[r²SCAN shifted to the HSE06 gap] Li2Hg2IrO6 [C2/m]: refractive index at long wavelengths = 2.78, electronic permittivity = 7.71, refractive index at 589 nm = 2.15, birefringence at long wavelengths = 0.957, birefringence at 589 nm = 1.094, onset of direct absorption at 1 per μm = 1.43 eV
[r²SCAN+U shifted to the HSE06 gap] Fe2O3 [#206]: refractive index at long wavelengths = 2.31, electronic permittivity = 5.32, refractive index at 589 nm = 2.45, Abbe number = 11, onset of direct absorption at 1 per μm = 3.16 eV, calculated onset above band gap = 0.07 eV; vs observed: Fe2O3 (hematite, R-3c): refractive index = 3.042 (at 589 nm); Fe2O3 (α, R-3c): electronic permittivity = 7 (in the basal plane, 298 K, infrared-active phonon modes)
[r²SCAN shifted to the HSE06 gap] Zr3Pd3Sb4 [#220]: refractive index at long wavelengths = 5.20, electronic permittivity = 27.0, refractive index at 589 nm = 4.28, onset of direct absorption at 1 per μm = 1.15 eV, calculated onset above band gap = 0.32 eV, onset of direct absorption at 10 per μm = 1.27 eV
[r²SCAN+rVV10 shifted to the HSE06 gap] Tl2CeAg2S4 [#12]: refractive index at long wavelengths = 2.82, electronic permittivity = 7.97, refractive index at 589 nm = 3.34, birefringence at long wavelengths = 0.142, birefringence at 589 nm = 0.350, onset of direct absorption at 1 per μm = 1.92 eV
[r²SCAN shifted to the HSE06 gap] CuZn2AlS4 [#121]: refractive index at long wavelengths = 2.31, electronic permittivity = 5.35, refractive index at 589 nm = 2.41, birefringence at long wavelengths = 0.007, birefringence at 589 nm = 0.007, Abbe number = 18
[r²SCAN shifted to the HSE06 gap] weberite-type Nd3NbO7 [#63]: refractive index at long wavelengths = 2.10, electronic permittivity = 4.39, refractive index at 589 nm = 2.15, birefringence at long wavelengths = 0.032, birefringence at 589 nm = 0.037, Abbe number = 30
[r²SCAN+rVV10 shifted to the HSE06 gap] KHgTlSe [#216]: refractive index at long wavelengths = 3.26, electronic permittivity = 10.6, refractive index at 589 nm = 4.42, onset of direct absorption at 1 per μm = 1.71 eV, calculated onset above band gap = 0.00 eV, onset of direct absorption at 10 per μm = 1.92 eV
[r²SCAN+rVV10 shifted to the HSE06 gap] C20H16 [P-1]: refractive index at long wavelengths = 1.89, electronic permittivity = 3.57, refractive index at 589 nm = 1.96, birefringence at long wavelengths = 0.326, birefringence at 589 nm = 0.385, Abbe number = 16